Simulation summary

compound  symmetry  system  method  remark  result
rhombohedral KNbO3  -  ε_[11-20] = -1.6%, uniaxial  PET-OMAD-S (machine-learned potential)  -  elastic strain energy 1.505 meV per atom; uniaxial stress (tension positive) -2.464 GPa
Ni4MnCu3  No. 139  +0.5% equibiaxial strain in (001)  MACE-MPA-0 (machine-learned potential)  -  elastic strain energy 0.303 meV per atom; half-trace of the in-plane stress tensor (compression negative) 0.818 GPa
Ge2SSe  -  sheet, +1% uniaxial strain along a shortest lattice vector  CHGNet 0.3.0 (machine-learned potential)  doubtful: it relaxed to a cell whose proportions differ from the given one's by over 8%  elastic strain energy 0.287 meV per atom; uniaxial stress as force per unit width (positive for tension) 0.249 N/m
TaP  No. 109  +1.12% shear, axes [100] and [001]  PET-OMAD-S (machine-learned potential)  -  elastic strain energy 0.623 meV per atom; shearing stress 1.166 GPa
Ti3Al  P63/mmc  +3.6% shear strain between [0001] and [1-100]  MEAM (force field)  -  elastic strain energy 3.108 meV per atom; shearing stress 1.623 GPa
cubic SrF2  No. 225  -2.25% equibiaxial strain in (001)  PET-OMat-S+D3(BJ) (machine-learned potential)  -  elastic strain energy 7.031 meV per atom; half-trace of the in-plane stress tensor (compression negative) -3.124 GPa
BiSbTe3  No. 160  ε_[1-100] = +1.5%, uniaxial  PBE+D3(BJ)  -  elastic strain energy 1.121 meV per atom; uniaxial stress (tension positive) 0.739 GPa
TaNbW2As8  Cm  -2% biaxial strain in the (100) plane  PET-MAD-S 1.6 (machine-learned potential)  -  elastic strain energy 10.40 meV per atom; half-trace of the in-plane stress tensor (compression negative) -4.846 GPa
Cd6ZnS7  No. 119  ε_biax = -3% in the (110) plane, all other strains zero  PET-OMat-S+D3(BJ) (machine-learned potential)  -  elastic strain energy 19.00 meV per atom; half-trace of the in-plane stress tensor (compression negative) -4.458 GPa
CaSrO4  No. 97  ε_[001] = +1.5%, uniaxial  PBEsol  -  elastic strain energy 1.900 meV per atom; uniaxial stress (tension positive) 3.263 GPa
rutile SnO2  P42/mnm  +3% biaxial strain in the (001) plane  PBE  -  elastic strain energy 17.25 meV per atom; half-trace of the in-plane stress tensor (compression negative) 7.006 GPa
Li2TaNbO6  No. 146  +2.4% shear, axes [0001] and [1-100]  SevenNet-0 (machine-learned potential)  -  elastic strain energy 0.356 meV per atom; shearing stress 0.403 GPa
GeSi11  No. 115  +3.6% equibiaxial strain in (001)  LDA  -  elastic strain energy 26.03 meV per atom; half-trace of the in-plane stress tensor (compression negative) 5.562 GPa
Pt2Mo-type VNi2  -  -1.5% equibiaxial strain in (100)  MEAM (force field)  doubtful: it relaxed to a cell whose proportions differ from the given one's by over 8%  elastic strain energy 6.935 meV per atom; half-trace of the in-plane stress tensor (compression negative) -6.128 GPa
ScBi2AlO6  R3  +3% biaxial strain in the (0001) plane  SevenNet-l3i5 (machine-learned potential)  -  elastic strain energy 20.13 meV per atom; half-trace of the in-plane stress tensor (compression negative) 7.999 GPa
CoIrNi2Si8  No. 166  ε_[0001] = +1%, uniaxial  r2SCAN  doubtful: it includes the strain energy of another functional's geometry  elastic strain energy 0.949 meV per atom
PtNi3SiGe3  Pm  -3% biaxial strain in the (001) plane, other dimensions held  PBEsol  doubtful  elastic strain energy 34.11 meV per atom
MgZn4O5  No. 166  -0.5% equibiaxial strain in (0001)  r2SCAN  -  elastic strain energy 0.589 meV per atom; half-trace of the in-plane stress tensor (compression negative) -1.863 GPa
In4PAs2Sb  No. 25  ε_biax = +2.4% in the (001) plane, all other strains zero  GFN1-xTB (tight binding)  -  elastic strain energy 11.10 meV per atom; half-trace of the in-plane stress tensor (compression negative) 2.427 GPa
Au2PbP2  No. 63  ε_biax = +1.5% in the (001) plane, all other strains zero  PET-OMAD-S (machine-learned potential)  -  elastic strain energy 5.515 meV per atom; half-trace of the in-plane stress tensor (compression negative) 2.786 GPa
MgI2  -  nanosheet, ε_yy = +1.6%, other strain components zero, y in-plane and ⊥ shortest lattice vector  MACE-MPA-0 (machine-learned potential)  -  elastic strain energy 1.234 meV per atom; uniaxial stress as force per unit width (positive for tension) 0.469 N/m
Si3Ge2Sn  No. 156  +2.4% equibiaxial strain in (10-10)  SevenNet-0 (machine-learned potential)  -  elastic strain energy 8.391 meV per atom; half-trace of the in-plane stress tensor (compression negative) 2.342 GPa
In4AsPSb2  No. 6  ε_[100] = -2%, uniaxial  PBE  -  elastic strain energy 1.616 meV per atom; uniaxial stress (tension positive) -0.788 GPa
Ga4PAs3  No. 38  ε_biax = +3% in the (001) plane, all other strains zero  GFN1-xTB (tight binding)  -  elastic strain energy 16.41 meV per atom; half-trace of the in-plane stress tensor (compression negative) 3.469 GPa